## tetragonal PTO, (110) plane strained biaxially by -3.6%, remaining dimensions unchanged
hybrid DFT (HSE06) results
remark: doubtful: it includes the strain energy of another functional's geometry
energy relative to the unstrained structure: 7.770 meV/atom

## Mo2GaC MAX phase (space group P63/mmc), +2.4% biaxial strain in the (0001) plane, other dimensions held
DFT (r2SCAN) results
avg. NN distance r_NN: 2.302 Å
d_min(Mo–first shell): 2.136 Å
maximum first-shell bond length around molybdenum: 2.136 Å

## body-centered cubic titanium
DFT (PBEsol) results
ρ_calc: 4.831 g/cc
avg. NN distance r_NN: 2.775 Å
cell parameter a: 3.205 Å
average Ti-site bond length (8 nearest neighbors): 2.775 Å
observed: density = 4.4 g/cm³ (β, bcc, high-temperature phase), a = 3.315 Å (β (bcc), high-temperature phase)

## Ga2 N4 Sc1 Y1 (space group #82)
PET-OMat-S+D3(BJ) (machine-learned potential) results
cell volume per atom: 13.7 Å^3/atom

## TiNiAl (space group Amm2), +2% uniaxial strain along [010]
DFT (LDA) results
magnetic moment per atom: 0.11 μB per atom

## cubic CsPbF3 (space group Pm-3m), +1.5% biaxial strain in the (001) plane
MACE-MPA-0 (machine-learned potential) results
remark: without LO-TO splitting
top zone-centre optical mode: 145 1/cm

## Mo1 W1 (space group #65), (001) plane strained biaxially by -3.6%
MACE-MPA-0 (machine-learned potential) results
lowest zone-centre optic mode frequency (negative when imaginary): 156.8 1/cm

## Pb3 S2 Se1 (space group #12)
DFT (PBE) results
cell volume per atom: 28.0 Å^3/atom

## Co10 Ni1 Pd5 (space group #6)
EAM (force field) results
B_0: 174 GPa

## Ga1 N3 Sc2 (space group #164), -2.4% axial strain in the [11-20] direction
DFT (PBEsol) results
cell volume per atom: 10.5 Å^3/atom

## Fe1 Ir3 Ni2 (space group #156)
DFT (PBE) results
density of states within about 0.2 eV of the Fermi energy: 1.458 states/eV per atom

## rock-salt LaSb (space group Fm-3m)
DFT (PBE) results
density of states within about 0.2 eV of the Fermi energy: 0.129 states/eV per atom
modulus of rigidity (Hill average): 29.13 GPa
polycrystalline Young's modulus (Hill): 73.72 GPa
elastic stiffness c11: 126.7 GPa
elastic stiffness c12: 15.16 GPa
elastic stiffness c44: 18.27 GPa